Ti3AlC2N2 (space group P3m1, No. 156); DFT-PBEsol; volume 11.1 Å³ per atom
Rh5Cd (space group P4/mmm, No. 123), uniaxial [110] strain of +2.4%, laterally clamped; DFT-PBEsol; density of states within about 0.2 eV of the Fermi level 1.343 states/eV per atom; energy relative to the unstrained cell 9.282 meV/atom; uniaxial stress, positive in tension 8.235 GPa
monoclinic aluminium niobate (space group C2/m, No. 12); GAM (remark: doubtful: it includes the strain energy of another functional's geometry); formation energy -2.36 eV per atom
Ba3Ca3Sr2Ta4O18 (space group P-6, No. 174); DFT-r2SCAN; density 6.064 g/cm³; mean distance to the nearest neighbour 2.097 Å; lattice constant a 5.875 Å; lattice constant c 15.75 Å; mean distance from Ba to its 6 nearest neighbours 2.750 Å; mean distance from Ca to its 6 nearest neighbours 2.511 Å
Na2GeBr2Cl2 (space group Cmmm), +3% uniaxial strain along [010]; DFT-r2SCAN; calculated band gap 3.14 eV
MoSi2C3 (space group P3m1, No. 156); DFT-r2SCAN; formation energy 0.04 eV per atom
Cd2SSe (space group R3m), -1.5% biaxial strain in the (0001) plane; DFT-r2SCAN; lattice constant a 4.184 Å; lattice constant c 21.13 Å; density 5.224 g/cm³; mean distance to the nearest neighbour 2.563 Å; shortest distance from S to its first shell of neighbours 2.538 Å; longest distance from S to its first shell of neighbours 2.557 Å
CaIr2SiP (space group I4mm, No. 107); DFT-PBEsol (remark: without LO-TO splitting); highest zone-center phonon frequency 479 cm⁻¹
Cu3Ir4Si2 (space group P-3m1, No. 164); DFT-r2SCAN; volume 12.7 Å³ per atom
In3Ga2P2Sb3 (space group C2, No. 5), biaxially strained by +0.8% in the (010) plane; MACE-MPA-0 (machine-learned potential); volume 29.5 Å³ per atom
Mg3ZnSTe3 (space group R3m, No. 160); DFT-PBEsol; lowest optical phonon at the zone centre (negative if imaginary) 54.18 cm⁻¹; mean electronic relative permittivity 6.058; long-wavelength refractive index (mean over directions) 2.461; birefringence (extraordinary less ordinary index) -0.038
ZrRu3B (space group Pm-3m); SevenNet-0 (machine-learned potential); bulk modulus 238 GPa